{"compound": "gas-phase dissociative ionization e⁻ + Ru(allyl)2(cod) → Ru(allyl)(cod) + allyl⁺ + 2 e⁻", "system": "cod: 1,5-cyclooctadiene", "method": "r2SCAN-D4//ωB97X-D3(BJ)", "remark": "not checked against measurements", "thermodynamic energy threshold E_thr at 0 K [eV]": 10.49}
{"compound": "formation of the CO⁺/FeCl(CO)⁻ ion pair in electron collisions with free FeCl(CO)₂ molecules", "method": "PBE0-D3(BJ)//ωB97X-D3(BJ)", "remark": "not checked against measurements; a ground state's spin is unsure", "thermodynamic energy threshold E_thr at 0 K [eV]": 13.47}
{"compound": "dissociative electron attachment to gas-phase PtBr₄ yielding PtBr₃⁻ + Br", "method": "PBE0-D3(BJ)//ωB97X-D3(BJ)", "remark": "not checked against measurements; a ground state's spin is unsure", "thermodynamic energy threshold E_thr at 0 K [eV]": -2.23}
{"compound": "the gas-phase dissociative ionization e⁻ + RuI2(CO)2 → RuI2(CO) + CO⁺ + 2 e⁻", "method": "PBE0-D3(BJ)//ωB97X-D3(BJ)", "remark": "not checked against measurements", "thermodynamic energy threshold E_thr at 0 K [eV]": 15.86}
{"compound": "gas-phase EI fragmentation pathway ZnH₂ + e⁻ → ZnH + H⁺ + 2e⁻", "method": "B2GP-PLYP-D3(BJ)//ωB97X-D3(BJ)", "remark": "not checked against measurements", "thermodynamic energy threshold E_thr at 0 K [eV]": 16.83}
{"compound": "Cd⁺ production in the gas phase through e⁻ + CdCl → Cd⁺ + Cl + 2e⁻", "method": "ωB97M-V//ωB97X-D3(BJ)", "remark": "not checked against measurements", "thermodynamic energy threshold E_thr at 0 K [eV]": 10.80}
{"compound": "the gas-phase dissociative electron attachment e⁻ + NMe2Pr → CH2NMe2⁻ + C2H5", "system": "parent molecule: N,N-dimethylpropylamine", "method": "ωB97M-V//ωB97X-D3(BJ)", "remark": "not checked against measurements", "thermodynamic energy threshold E_thr at 0 K [eV]": 3.67}
{"compound": "gas-phase dissociative ionization e⁻ + BH(NEt2) → BH + NEt2⁺ (rearranged) + 2 e⁻", "method": "ωB97M-V//ωB97X-D3(BJ)", "remark": "not checked against measurements", "thermodynamic energy threshold E_thr at 0 K [eV]": 9.61}
{"compound": "dissociative electron attachment to gas-phase HSO₂ yielding SO₂⁻ + H", "method": "ωB97M-V//ωB97X-D3(BJ)", "remark": "not checked against measurements", "thermodynamic energy threshold E_thr at 0 K [eV]": -0.45}
{"compound": "the gas-phase dissociative ionization e⁻ + InEt3 → InEt2⁺ + C2H5 + 2 e⁻", "method": "PBE0-D3(BJ)//ωB97X-D3(BJ)", "remark": "not checked against measurements", "thermodynamic energy threshold E_thr at 0 K [eV]": 7.95}
{"compound": "gas-phase dissociative ionization e⁻ + tBuCl → tBu⁺ + Cl + 2 e⁻", "system": "parent molecule: tert-butyl chloride", "method": "PBE0-D3(BJ)//ωB97X-D3(BJ)", "thermodynamic energy threshold E_thr at 0 K [eV]": 10.21}
{"compound": "EI fragmentation of gaseous Mn(OAc) to Mn⁺ (Mn(OAc) + e⁻ → Mn⁺ + OAc + 2e⁻)", "method": "r2SCAN-D4//ωB97X-D3(BJ)", "remark": "not checked against measurements", "thermodynamic energy threshold E_thr at 0 K [eV]": 10.88}